Calculated properties

Formula	Symmetry	Case	Theory	Remark	Result
F2 O2 U1	-	Se_{F} center in a sheet, 1 of 14 replaced	LDA+U+SOC	doubtful: the result may have an error that comes from the set-up or the analysis	E_vac − E_CBM 7.76 eV
Ga3 N2 P1	#44	(100) slab, 8.5 Å thick film	r2SCAN+D3(BJ)	-	surface energy γ 1.29 J/m2
AgIn5	-	(110) film, about 9 Å thick, with Cd for the outermost In	DFT-PBEsol	-	nearest-neighbor distance averaged over all atoms 2.994 Å; vertical height h between the lowest and highest atoms 6.682 Å; distance from a substituted site to the nearest host atom in the film 2.919 Å
KNaPdSe2	Cmc21	(110) surface, 7.1 Å film	DFT (r2SCAN)	-	E_vac − E_CBM 3.13 eV
Se1 Sr6 Te5	#12	(010) slab, 6.9 Å thick film	DFT (r2SCAN)	-	surface energy γ 0.67 J/m2
Ag1 In1 Sr1 Zn2	#5	Pd_{Ag} center, 1 of 5 replaced	hybrid DFT (HSE06)	-	density of states N(E) averaged over approximately E_F ± 0.4 eV 0.450 states/eV per atom
Pt2 S1 Se5 Sn1	#156	Va_{Se}^0 center (site 3 of 5), pure-element reservoirs, 36-atom supercell	HSE06+D3(BJ)	doubtful: it includes the strain energy of another functional's geometry	formation enthalpy 1.86 eV
Ga3 In3 Se4 Te2	#8	two-dimensional structure, layer count 1	r2SCAN+D3(BJ)	-	energy of cleavage 0.24 J/m2
Ge2 Mg1 Sr1 Zn1	#119	(100) slab, 4.4 Å thick film	r2SCAN+SOC	-	work function Φ 2.94 eV
Al1 As2 Ga4 Sb3	#8	Ga_{Sb}^0 center (site 2 of 3), pure-element reservoirs, 30-atom supercell	DFT (LDA)	doubtful: it includes the strain energy of another functional's geometry	formation enthalpy 1.38 eV
In4 Pd3 Pt1	#166	Va_{Pd}^0 center (8-fold site), pure-element reservoirs, 32-atom supercell	hybrid DFT (HSE06)	doubtful: it includes the strain energy of another functional's geometry	formation enthalpy 1.44 eV
La6In2N	Fm-3m	(111) surface, 11.6 Å film	hybrid DFT (HSE06)	doubtful: it includes the strain energy of another functional's geometry	surface energy γ 0.81 J/m2
Cu1 Ge1 P1 Se1	#160	As_{Se} center, 1 of 13 replaced	DFT (LDA)	doubtful: it includes the strain energy of another functional's geometry	substitution energy E_sub 0.91 eV
As1 Be2 P1 Sr1	#107	(100) slab, 5.6 Å thick film	TASK	doubtful: the cells may differ in a second way, such as a distortion that only some of them made, so their differences needn't come from the stated change	E_vac − E_VBM 3.73 eV
Ca2RuSi2	C2/m	(010) surface, 4.3 Å film	r2SCAN+rVV10	doubtful: it includes the strain energy of another functional's geometry	surface energy γ 1.35 J/m2
WMoSSe2Te	P3m1	neutral S-on-W antisite (next to 6 Se), 48-atom cell	r2SCAN+D3(BJ)	-	average outward movement of the atoms coordinating the defect site 0.087 Å; maximum atomic displacement in the host lattice 0.207 Å
Bi1 Ca5 Si2	#69	Bi_{Ca}^0 center (9-fold site), pure-element reservoirs, 32-atom supercell	hybrid DFT (HSE06)	doubtful: it includes the strain energy of another functional's geometry	formation enthalpy 1.08 eV
Fr1 K2 Nb1 O4	#121	(100) slab, 13.0 Å thick film	HISS	-	calculated direct band gap 5.065 eV
As2 Mo1 Sc6	#189	(10-10) slab, 18.8 Å thick film	DFT-PBEsol	-	density of states N(E) averaged over approximately E_F ± 0.2 eV 0.828 states/eV per atom
IrCu2Al3	P4/mmm	neutral Al-on-Ir antisite, 24-atom cell, from the pure elements	r2SCAN+SOC	-	formation enthalpy 2.45 eV
Sc3Hf2NbN6	C2/m	(010) surface, 4.7 Å film	DFT (r2SCAN)	-	work function Φ 2.94 eV
Cu1 Mo1 Ti1 Zr1	#216	Cu_{Zr}^0 center, 32-atom simulation cell	r2SCAN+rVV10	-	density of states N(E) averaged over approximately E_F ± 0.4 eV 0.738 states/eV per atom
Hf2SSe3	P21/m	sheet, 2 layers	rVV10	-	E_vac − E_CBM 5.12 eV
Hf3 Mn2 Zr1	#123	Va_{Zr}^0 center, pure-element reservoirs, 24-atom supercell	DFT (r2SCAN)	doubtful	formation enthalpy 2.09 eV